Calculated properties

Calculations on the aqueous conversion of [Cu(C9H6NO)(H2O)4]⁺ (octahedral, doublet, ligand bound by 1 phenolic O and 1 ring N) to [Cu(C9H6NO)(H2O)2]⁺ (square planar, doublet, ligand bound by 1 phenolic O and 1 ring N) (balanced by liquid water; ligand, in any protonation state: 8-hydroxyquinolinate) with r2SCAN-D4/SMD//B3LYP-D4 with no outer waters (remark: not checked against measurements) yield a standard Gibbs energy change at 25 °C of 6.3 kJ/mol. Calculations on the aqueous conversion of [Hg(CH2N5)2(H2O)2] (distorted seesaw, singlet, ligand bound by 2 ring N) to [Hg(CH2N5)2(H2O)] (T-shaped, singlet, ligand bound by 2 ring N) (balanced by liquid water; ligand, in any protonation state: 5-aminotetrazolate) with r2SCAN-D4/SMD//B3LYP-D4 with no outer waters (remark: not checked against measurements) yield a standard Gibbs energy change at 25 °C of 0.0 kJ/mol. With r2SCAN-D4/SMD//B3LYP-D4 with no outer waters, we obtain for the aqueous conversion of [Ce(C3H2O4)2(OH)(H2O)2]²⁻ (distorted pentagonal bipyramidal, doublet, ligand bound by 4 carboxyl O) to [Ce(C3H2O4)2(OH)(H2O)3]²⁻ (dodecahedral, doublet, ligand bound by 4 carboxyl O) (balanced by liquid water; ligand, in any protonation state: malonate) (remark: not checked against measurements; Ce's f orbital was held fixed, which can move it by several kJ/mol) a standard Gibbs energy change at 25 °C of 8.9 kJ/mol. With LC-ωPBE-D3(BJ)/SMD//B3LYP-D4 with no outer waters, we obtain for the aqueous conversion of [Ta(C6H4O2)2(OH)(H2O)2] (pentagonal bipyramidal, singlet, ligand bound by 4 phenolic O) to [Ta(C6H4O2)(C6H5O2)(OH)2(H2O)] (octahedral, singlet, ligand bound by 3 phenolic O, protonated at phenolic O) (balanced by liquid water; ligand, in any protonation state: catecholate) (remark: not checked against measurements) a standard Gibbs energy change at 25 °C of -6.8 kJ/mol. With PBE0-D3(BJ)/SMD//B3LYP-D4 with no outer waters, we obtain for the aqueous conversion of [Sr(C5H7O2)(OH)(H2O)5] (distorted dodecahedral, singlet, ligand bound by 2 carbonyl O) to [Sr(C5H7O2)(OH)(H2O)7] (capped square antiprismatic, singlet, ligand bound by 1 carbonyl O) (balanced by liquid water; ligand, in any protonation state: acetylacetonate) (remark: not checked against measurements) a standard Gibbs energy change at 25 °C of 17.4 kJ/mol. Calculations on the aqueous conversion of [Ti(C3H2O4)(H2O)4]⁺ (octahedral, doublet, ligand bound by 2 carboxyl O) to [Ti(C3H3O4)(OH)(H2O)3]⁺ (octahedral, doublet, ligand bound by 2 carboxyl O, protonated at carboxyl O) (balanced by liquid water; ligand, in any protonation state: malonate) with r2SCAN-D4/SMD//B3LYP-D4 with no outer waters (remark: not checked against measurements) yield a standard Gibbs energy change at 25 °C of 11.5 kJ/mol. With ωB97M-V/SMD//B3LYP-D4 with no outer waters, we obtain for the aqueous conversion of [TiO(C2H3NO2)(OH)2]²⁻ (distorted square pyramidal, singlet, ligand bound by 1 O on N and 1 carbonyl O) to [TiO(C2H4NO2)(OH)3]²⁻ (octahedral, singlet, ligand bound by 1 O on N and 1 carbonyl O, protonated at amide N) (balanced by liquid water; ligand, in any protonation state: acetohydroxamate) (remark: not checked against measurements) a standard Gibbs energy change at 25 °C of 28.0 kJ/mol. Calculations on the aqueous conversion of [Zr(C2O4)(OH)(H2O)4]⁺ (pentagonal bipyramidal, singlet, ligand bound by 2 carboxyl O) to [Zr(C2O4)(OH)(H2O)5]⁺ (dodecahedral, singlet, ligand bound by 2 carboxyl O) (balanced by liquid water; ligand, in any protonation state: oxalate) with ωB97M-V/SMD//B3LYP-D4 with 12 explicit outer waters and a learned potential's vibrations (remark: not checked against measurements; unsure by about 10 kJ/mol) yield a standard Gibbs energy change at 25 °C of 7.0 kJ/mol. With ωB97M-V/SMD//B3LYP-D4 with no outer waters, we obtain for the aqueous conversion of [Sn(C3H2O4)(OH)]⁻ (distorted trigonal pyramidal, singlet, ligand bound by 2 carboxyl O) to [Sn(C3H2O4)(OH)(H2O)]⁻ (trigonal pyramidal, singlet, ligand bound by 1 carboxyl O) (balanced by liquid water; ligand, in any protonation state: malonate) (remark: not checked against measurements) a standard Gibbs energy change at 25 °C of 28.2 kJ/mol. With PBE0-D3(BJ)/SMD//B3LYP-D4 with no outer waters, we obtain for the aqueous conversion of [Co(C2H8N2)(OH)(H2O)3]²⁺ (octahedral, singlet, ligand bound by 2 amine N) to [Co(C2H8N2)(OH)(H2O)3]²⁺ (octahedral, quintet, ligand bound by 2 amine N) (ligand, in any protonation state: ethylenediamine) (remark: not checked against measurements) a standard Gibbs energy change at 25 °C of 24.1 kJ/mol. Calculations on the aqueous conversion of [Ge(C2H3NO2)(OH)3]⁻ (trigonal bipyramidal, singlet, ligand bound by 1 O on N and 1 carbonyl O) to [Ge(C2H4NO2)(OH)4]⁻ (trigonal bipyramidal, singlet, ligand bound by 1 O on N, protonated at amide N) (balanced by liquid water; ligand, in any protonation state: acetohydroxamate) with ωB97M-V/SMD//B3LYP-D4 with no outer waters (remark: not checked against measurements) yield a standard Gibbs energy change at 25 °C of 17.5 kJ/mol. With r2SCAN-D4/SMD//B3LYP-D4 with no outer waters, we obtain for the aqueous conversion of [Hg(C2HO4)(H2O)5]⁺ (octahedral, singlet, ligand bound by 1 carboxyl O, protonated at carboxyl O) to [Hg(C2HO4)(H2O)4]⁺ (trigonal bipyramidal, singlet, ligand bound by 1 carboxyl O, protonated at carboxyl O) (balanced by liquid water; ligand, in any protonation state: oxalate) (remark: not checked against measurements) a standard Gibbs energy change at 25 °C of 13.0 kJ/mol. Calculations on the aqueous conversion of [Pb(C2H4NO2)(OH)(H2O)] (distorted seesaw, singlet, ligand bound by 1 amine N and 1 carboxyl O) to [Pb(C2H4NO2)(OH)] (trigonal pyramidal, singlet, ligand bound by 1 amine N and 1 carboxyl O) (balanced by liquid water; ligand, in any protonation state: glycinate) with PBE0-D3(BJ)/SMD//B3LYP-D4 with no outer waters (remark: not checked against measurements) yield a standard Gibbs energy change at 25 °C of -5.0 kJ/mol. Calculations on the aqueous conversion of [Cr(C2H4NO2)2(H2O)2]⁺ (octahedral, quartet, ligand bound by 2 amine N and 2 carboxyl O) to [Cr(C2H4NO2)(C2H5NO2)(OH)(H2O)2]⁺ (octahedral, quartet, ligand bound by 1 amine N and 2 carboxyl O, protonated at amine N) (balanced by liquid water; ligand, in any protonation state: glycinate) with PBE0-D3(BJ)/SMD//B3LYP-D4 with no outer waters (remark: not checked against measurements) yield a standard Gibbs energy change at 25 °C of 28.2 kJ/mol. With LC-ωPBE-D3(BJ)/SMD//B3LYP-D4 with no outer waters, we obtain for the aqueous conversion of [TeO(C2HO4)2(OH)3]⁻ (octahedral, singlet, ligand bound by 2 carboxyl O, protonated at carboxyl O ×2) to [Te(C2O4)2(OH)3]⁻ (octahedral, singlet, ligand bound by 3 carboxyl O) (balanced by liquid water; ligand, in any protonation state: oxalate) (remark: not checked against measurements) a standard Gibbs energy change at 25 °C of -2.4 kJ/mol. With ωB97M-V/SMD//B3LYP-D4 with no outer waters, we obtain for the aqueous conversion of [NbO(C2H3O2)(C2H4O2)(OH)2(H2O)] (distorted octahedral, singlet, ligand bound by 2 carboxyl O, protonated at carboxyl O) to [NbO(C2H3O2)(C2H4O2)(OH)2] (octahedral, singlet, ligand bound by 3 carboxyl O, protonated at carboxyl O) (balanced by liquid water; ligand, in any protonation state: acetate) (remark: not checked against measurements) a standard Gibbs energy change at 25 °C of 2.9 kJ/mol.